GeAsSe (Pnna), +1.5% axial strain in the [100] direction by PET-MAD-S 1.6+D3(BJ) (machine-learned potential) => strain energy 0.873 meV per atom, applied uniaxial stress (σ > 0 for tension) 0.744 GPa
Pb2CdSn2S5 (R-3m), (0001)-plane biaxial strain: +1%, cell clamped out of plane by PET-OMat-S (machine-learned potential) => strain energy 1.847 meV per atom, mean biaxial stress (tension positive) 1.164 GPa